{"compound": "Y8Si5C", "space_group": "I-4, tetragonal", "system": "+2.4% biaxial strain in the (001) plane", "method": "PET-OMat-S (machine-learned potential)", "lowest optical phonon at the zone centre (negative if imaginary) [cm⁻¹]": 44.37}
{"compound": "Zr2CSb", "space_group": "R-3m", "method": "PET-OMat-S (machine-learned potential)", "lowest optical phonon at the zone centre (negative if imaginary) [cm⁻¹]": 84.13}
{"compound": "Si4GeSn3", "space_group": "Amm2", "method": "DFT (LDA)", "lowest optical phonon at the zone centre (negative if imaginary) [cm⁻¹]": 55.85}
{"compound": "KSnFI2", "space_group": "P21/m, monoclinic", "method": "HSE06+D3(BJ)", "lowest optical phonon at the zone centre (negative if imaginary) [cm⁻¹]": 42.18}
{"compound": "Ca4Sc6O13", "space_group": "I-43m", "method": "DFT-r2SCAN", "lowest optical phonon at the zone centre (negative if imaginary) [cm⁻¹]": 52.44}
{"compound": "Al2B2P3Sb", "space_group": "R3m, rhombohedral", "method": "PET-OMAD-S (machine-learned potential)", "lowest optical phonon at the zone centre (negative if imaginary) [cm⁻¹]": 65.76}
{"compound": "YZrB4", "space_group": "P6/mmm, hexagonal", "method": "DFT-PBEsol", "lowest optical phonon at the zone centre (negative if imaginary) [cm⁻¹]": 196.6, "resistivity from phonons at 300 K (in the basal plane) [μΩ cm]": 7.550, "electron-phonon coupling constant λ": 0.259, "electrons' mean free path at 300 K [nm]": 16.33}
{"compound": "Mg3O2Se", "space_group": "Immm, orthorhombic", "method": "DFT-PBEsol", "lowest optical phonon at the zone centre (negative if imaginary) [cm⁻¹]": -195.0}
{"compound": "VFeCoGa", "space_group": "F-43m", "system": "+1.6% biaxial strain in the (001) plane", "method": "N12", "lowest optical phonon at the zone centre (negative if imaginary) [cm⁻¹]": 198.4}
{"compound": "LaMoN3", "space_group": "Pmc21, orthorhombic", "system": "+1.6% uniaxial strain along [010], other dimensions held", "method": "DFT-r2SCAN", "lowest optical phonon at the zone centre (negative if imaginary) [cm⁻¹]": 52.65, "mean electronic relative permittivity": 10.80, "long-wavelength refractive index (mean over directions)": 3.286}
{"compound": "Zr2TiAu", "space_group": "P4/mmm, tetragonal", "system": "+0.8% biaxial strain in the (100) plane", "method": "DFT-r2SCAN", "lowest optical phonon at the zone centre (negative if imaginary) [cm⁻¹]": 86.18}
{"compound": "ScZr2MgN", "space_group": "P4/mmm, tetragonal", "system": "on the lattice of ScZr2ZnN", "method": "DFT-HSE06", "lowest optical phonon at the zone centre (negative if imaginary) [cm⁻¹]": 198.4}
{"compound": "potassium calcium bromide (KCaBr3)", "space_group": "Cmcm, orthorhombic", "system": "-2.25% biaxial strain in the (001) plane", "method": "WC", "lowest optical phonon at the zone centre (negative if imaginary) [cm⁻¹]": 40.55}
{"compound": "RbMg4Sb3", "space_group": "P4/mmm, tetragonal", "system": "at 2 GPa", "method": "vdW-DF2", "lowest optical phonon at the zone centre (negative if imaginary) [cm⁻¹]": 53.12}
{"compound": "WRu2Ag", "space_group": "Cmcm", "method": "DFT-PBEsol", "lowest optical phonon at the zone centre (negative if imaginary) [cm⁻¹]": 69.00, "electron-phonon coupling constant λ": 0.623, "electrons' mean free path at 300 K [nm]": 2.299}
{"compound": "ScTiP2", "space_group": "R-3m, rhombohedral", "system": "at 15 GPa", "method": "DFT-HSE06", "lowest optical phonon at the zone centre (negative if imaginary) [cm⁻¹]": 249.6}